Computed values

ordered Mg₀.₁₂₅Zn₀.₈₇₅Se in F4̄3m, cubic, iron-on-zinc substitution (FeZn), an ordered alloy, on the 24g site with 4 Se neighbours at a mean 2.46 Å
functional: r²SCAN
nearest-neighbour Fe–Se distance, charge state +1: 2.42 Å
magnitude of the Fe displacement from its lattice site for defect charge +1: 0.01 Å
nearest-neighbour Fe–Se distance, charge state 0: 2.46 Å
magnitude of the Fe displacement from its lattice site for defect charge 0: 0.02 Å